At the HISS level, a Si dangling bond (backed by two Si and one O) with added F near the interface of HfO2/nitrided SiO2 on Si(001) (0.4 Å into the Si from interface 1, the upper (001) face of Si against SiO2) (remark: one site in one model; the site was built around H, so may be tight; a lower structure may be missing; not checked against measurements) shows a binding energy Eb referenced to an isolated F atom, positive for a bound state, with the defect charge unchanged at 0 of 6.24 eV, a binding energy relative to an isolated F atom with the Fermi level at the Si valence band maximum (positive = bound) of 5.83 eV, a fluorine binding energy referenced to the free atom for a Fermi level in the middle of the silicon band gap (positive when bound) of 6.24 eV and a F detachment energy to a free atom (electron chemical potential at the Si conduction band bottom, positive if bound) of 6.24 eV.
At the hybrid DFT (HSE06) level, W on Ga's site with added F near the interface of amorphous SiO2 on amorphous InGaZnO4 (model 2) (6.8 Å into the amorphous InGaZnO4 from interface 1) (remark: one site in one model; includes a wider rearrangement of the stack; not checked against measurements) shows an energy gain on capture of a free F atom (positive if bound), Fermi level at the a-InGaZnO4 valence band maximum of 1.57 eV, an E_bind of F (isolated-atom reference, positive = stable against loss of the atom), EF at mid-gap of amorphous InGaZnO4 of 2.88 eV and an energy gain on capture of a free F atom (positive if bound), Fermi level at the a-InGaZnO4 conduction band minimum of 4.19 eV.
According to hybrid DFT (HSE06), oxygen-vacancy–fluorine complex near the interface of an amorphous HfO2 film on amorphous InGaZn4O7 (1.0 Å into the amorphous HfO2 from interface 1) (remark: one site in one model; not checked against measurements) has a binding energy Eb referenced to an isolated F atom, positive for a bound state, with the defect charge unchanged at +1 of 6.94 eV.
According to DFT (r2SCAN), oxygen-vacancy–fluorine complex near the interface of an amorphous HfO2 film on amorphous InGa3Zn2O8 (2.0 Å into the amorphous HfO2 from interface 1) (remark: one site in one model; includes a wider rearrangement of the stack; a lower structure may be missing; not checked against measurements) has an energy gain on capture of a free F atom (positive if bound), Fermi level at the a-InGa3Zn2O8 valence band maximum of 2.51 eV, an E_bind of F (isolated-atom reference, positive = stable against loss of the atom), EF at mid-gap of amorphous InGa3Zn2O8 of 3.36 eV and an energy gain on capture of a free F atom (positive if bound), Fermi level at the a-InGa3Zn2O8 conduction band minimum of 4.22 eV.
According to DFT (r2SCAN), oxygen-vacancy–fluorine complex near the interface of an amorphous Al2O3 film on amorphous In3GaZn2O8 (0.6 Å into the amorphous In3GaZn2O8 from interface 2) (remark: one site in one model; a lower structure may be missing; not checked against measurements) has an energy gain on capture of a free F atom (positive if bound), Fermi level at the a-In3GaZn2O8 valence band maximum of 5.11 eV, an E_bind of F (isolated-atom reference, positive = stable against loss of the atom), EF at mid-gap of amorphous In3GaZn2O8 of 5.70 eV and an energy gain on capture of a free F atom (positive if bound), Fermi level at the a-In3GaZn2O8 conduction band minimum of 6.29 eV.
According to hybrid DFT (HSE06), a threefold-coordinated Si defect (bonded to three Si) to which F is added, near the interface of Al2O3 on (001)-oriented Si (0.6 Å into the Si from interface 2, the lower (001) face of Si against Al2O3) (remark: one site in one model; the site was built around H, so may be tight; a lower structure may be missing; not checked against measurements) has a binding energy Eb referenced to an isolated F atom, positive for a bound state, with the defect charge unchanged at 0 of 5.77 eV, a binding energy relative to an isolated F atom with the Fermi level at the Si valence band maximum (positive = bound) of 5.75 eV, a fluorine binding energy referenced to the free atom for a Fermi level in the middle of the silicon band gap (positive when bound) of 5.77 eV and a F detachment energy to a free atom (electron chemical potential at the Si conduction band bottom, positive if bound) of 5.40 eV.
According to HISS, oxygen-vacancy–fluorine complex near the interface of an amorphous Al2O3 film on amorphous InGaZnO4 (6.4 Å into the amorphous InGaZnO4 from interface 1) (remark: one site in one model; not checked against measurements) has a binding energy Eb referenced to an isolated F atom, positive for a bound state, with the defect charge unchanged at +1 of 5.42 eV and an energy gain on capture of a free F atom (positive if bound), Fermi level at the a-InGaZnO4 conduction band minimum of 4.74 eV.
According to HISS, oxygen-vacancy–fluorine complex near the interface of an amorphous Al2O3 film on amorphous InGaZn4O7 (6.4 Å into the amorphous InGaZn4O7 from interface 1) (remark: one site in one model; a lower structure may be missing; not checked against measurements) has an energy gain on capture of a free F atom (positive if bound), Fermi level at the a-InGaZn4O7 valence band maximum of 2.78 eV and an E_bind of F (isolated-atom reference, positive = stable against loss of the atom), EF at mid-gap of amorphous InGaZn4O7 of 4.48 eV.
At the DFT (r2SCAN) level, an N vacancy with added F near the interface of Si3N4 on Si(001) (0.1 Å into the Si from interface 1) (remark: one site in one model; not checked against measurements) shows a binding energy Eb referenced to an isolated F atom, positive for a bound state, with the defect charge unchanged at +1 of 5.68 eV, a binding energy Eb referenced to an isolated F atom, positive for a bound state, with the defect charge unchanged at 0 of 5.91 eV, a binding energy relative to an isolated F atom with the Fermi level at the Si valence band maximum (positive = bound) of 5.81 eV, a fluorine binding energy referenced to the free atom for a Fermi level in the middle of the silicon band gap (positive when bound) of 5.91 eV and a F detachment energy to a free atom (electron chemical potential at the Si conduction band bottom, positive if bound) of 5.71 eV.
At the HISS level, the fluorine-decorated oxygen vacancy close to the a-Al2O3/bixbyite-In2O3(001) interface (1.9 Å into the amorphous Al2O3 from interface 1) (remark: one site in one model; includes a wider rearrangement of the stack; a lower structure may be missing; not checked against measurements) shows a F binding energy (relative to the isolated atom, positive means bound) with the electron chemical potential at the VBM of In2O3 (bixbyite) of 1.42 eV, a binding energy with respect to free atomic fluorine for a mid-gap Fermi level in bixbyite-type In2O3 (positive means favourable) of 3.19 eV and an Eb vs. free F atom (EF = Ec of bixbyite In2O3, > 0 if bound) of 4.96 eV.
According to DFT (r2SCAN), a threefold-coordinated Si defect (bonded to three Si) to which F is added, near the interface of HfO2 on (001)-oriented Si (0.6 Å into the Si from interface 1, the upper (001) face of Si against HfO2) (remark: one site in one model; the site was built around H, so may be tight; a lower structure may be missing; not checked against measurements) has a binding energy Eb referenced to an isolated F atom, positive for a bound state, with the defect charge unchanged at 0 of 5.46 eV, a binding energy relative to an isolated F atom with the Fermi level at the Si valence band maximum (positive = bound) of 5.46 eV, a fluorine binding energy referenced to the free atom for a Fermi level in the middle of the silicon band gap (positive when bound) of 5.46 eV and a F detachment energy to a free atom (electron chemical potential at the Si conduction band bottom, positive if bound) of 5.33 eV.
According to DFT (r2SCAN), an O vacancy with added F near the interface of amorphous Al2O3 on amorphous SiO2 (1.2 Å into the amorphous Al2O3 from interface 1) (remark: one site in one model; not checked against measurements) has a binding energy Eb referenced to an isolated F atom, positive for a bound state, with the defect charge unchanged at +1 of 7.32 eV and an energy gain on capture of a free F atom (positive if bound), Fermi level at the a-Al2O3 conduction band minimum of 5.58 eV.